{"formula": "MoNb₂TaP₄", "sg": "P3m1, trigonal", "xc": "PBEsol", "formation energy [eV/atom]": -1.0}
{"formula": "AgLuMg₂", "sg": "F4̄3m, cubic", "xc": "rev-vdW-DF2", "formation energy [eV/atom]": -0.1}
{"formula": "TiTaSb", "sg": "P4/nmm, tetragonal", "xc": "LDA", "formation energy [eV/atom]": -0.1}
{"formula": "chromium diboride", "sg": "P6₃/mmc, hexagonal", "xc": "HSE06", "formation energy [eV/atom]": -0.1, "measured": "CrB2 (P6/mmm): formation enthalpy -130 kJ/mol (298 K)"}
{"formula": "AuNbZr₂", "sg": "P4/mmm, tetragonal", "xc": "TM", "formation energy [eV/atom]": -0.3}
{"formula": "CaKP", "sg": "P4/nmm, tetragonal", "xc": "LDA", "remark": "doubtful: it includes the strain energy of another functional's geometry", "formation energy [eV/atom]": -0.7}
{"formula": "IrPtAl2", "sg": "Fm-3m", "xc": "LDA", "formation energy [eV/atom]": -0.9}
{"formula": "ordered Mg₀.₄Cd₀.₂Zn₀.₄Se", "sg": "I4̄m2, tetragonal", "xc": "optB86b-vdW", "formation energy [eV/atom]": -0.9}
{"formula": "GaIr₂TiLa", "sg": "I4̄m2, tetragonal", "xc": "PBEsol", "formation energy [eV/atom]": -0.7}
{"formula": "CdZn4Te5", "sg": "P3m1", "xc": "SOGGA", "formation energy [eV/atom]": -0.3}
{"formula": "PbHg₃Se₄", "sg": "P4̄3m, cubic", "xc": "LDA", "formation energy [eV/atom]": -0.2}
{"formula": "YHfB₄", "sg": "Pmmm, orthorhombic", "xc": "optB88-vdW", "remark": "doubtful: it includes the strain energy of another functional's geometry", "formation energy [eV/atom]": -0.8}